Calculated properties

* BC8 Si, neutral H interstitial defect, 32-atom cell, from the pure elements: MACE-MPA-0 (machine-learned potential) formation enthalpy 0.3 eV
* EuIrPt [Imma]: DFT-PBEsol cell volume per atom 18 Å³ per atom
* Se6TeTi2 [C2/m, no. 12], freestanding sheet, 1 layer: DFT (LDA) E_vac − E_CBM 5.4 eV
* NdNi2B2C [I4/mmm]: BEEF-vdW highest spin moment of any atom 2.964 Bohr magnetons
* Al4NbNi2Ru3 [Amm2, no. 38]: SevenNet-0 (machine-learned potential) ΔE_f -0.7 eV/atom
* ordered SnS1.5Te0.5 [P3m1, no. 156], neutral S vacancy defect (site 4 of 6), 48-atom cell, from the pure elements: rVV10 formation enthalpy 1.5 eV
* Ag5InSn [C2/c, no. 15], Al dopant on an In site, 1 in 4: DFT-r2SCAN a 12.35 Å, unit-cell edge length b 7.959 Å, unit cell dimension c 5.461 Å, ⟨d_NN⟩ (dopant site, 9-fold coordination) 2.767 Å, volumetric strain based on volume per atom -1.245 %
* C3NNb2Ti2(11-20) surface [R-3m, no. 166], 4.6 Å film: DFT-r2SCAN surface energy γ 3.4 J m-2
* Ca2Pt2SiGe [P21]: DFT (LDA) (remark: doubtful: it includes the strain energy of another functional's geometry) ΔE_f -0.9 eV/atom
* Ag3Cl17Cr3Rb6Se [P1, no. 1]: PBEsol+U highest spin moment of any atom 3.088 Bohr magnetons
* Co3RuV4 [Im-3m, no. 229]: HSEsol DOS near E_F (about ±0.4 eV) 0.427 states/eV per atom, spin polarisation of the electronic states near the Fermi level 67.52 %, highest spin moment of any atom 1.786 Bohr magnetons
* WC-type NNb, Mo dopant on a Nb site, 1 in 18: r²SCAN+SOC DOS near E_F (about ±0.4 eV) 0.086 states/eV per atom
* Au6GeSr(11-20) surface [R-3m, no. 166], 10.3 Å film: DFT-r2SCAN work function Φ 4.7 eV
* Co4HfY [F-43m, no. 216]: DFT-r2SCAN a 7.014 Å
* AuInNi3 [C2/m, no. 12]: SevenNet-0 (machine-learned potential) Debye temperature from elastic constants 198.1 K
* BO2SeY(100) surface [Cmc2_1, no. 36], 11.2 Å film: DFT-r2SCAN surface energy γ 0.5 J m-2